According to ωB97X-D3(BJ), the transition state of the gas-phase reaction Si(CH3)3(OCH3) + HOSiH2OSiH2OH → Si(CH3)3(OSiH2OSiH2OH) + CH3OH (singlet path; second reactant: a molecular model of a pair of neighbouring silanols; surface modeled: silica) has a forming H–O bond length of 1.04 Å and a BO_Mayer(H–O) of the forming bond of 0.71.